Simulation summary

compound & system & method & remark & A_iso(¹³C) [MHz] & ¹³C anisotropic hyperfine parameter b (A∥ = a + 2b) [MHz] & ∫(ρ↑ − ρ↓) dV over the atom's Voronoi cell [electrons] \\
\hline
4H-SiC & complex of a Si-on-C antisite defect and Si-site Ti (SiC–TiSi), 4H polytype, charge +3, spin 1/2, on the quasi-cubic site of C and the quasi-cubic site of Si, about Cs symmetry, nucleus: C with 4 Si at 1.87 to 1.90 Å, 3.74 Å from the atom with the most spin, mean of 2 alike & PBEsol on HSE06 geometries & the ground state is unsure & 4.04 & 1.74 & 0.014 \\